With r2SCAN ΔSCF on r2SCAN+rVV10 geometries, we obtain for an O atom (bonded to H and C, and to La of the surface; donating an H bond to O) of intact adsorbed iPrOH on pristine hexagonal La2O3(0001) (0.83 nm⁻² coverage) (remark: not checked against measurements) an initial-state part of the O 1s shift (relative to O bonded to H and C in gaseous iPrOH) of 0.03 eV.